DFT results

tin scandium tantalum oxide (Sn2ScTaO6) (Fm-3m, #225), pressurized to 20 GPa by DFT-PBEsol → volume per atom 12.0 Å³/atom
PtSSe (C2/m), -1% uniaxial strain along [001] by PBE+D3(BJ) → volume per atom 18.8 Å³/atom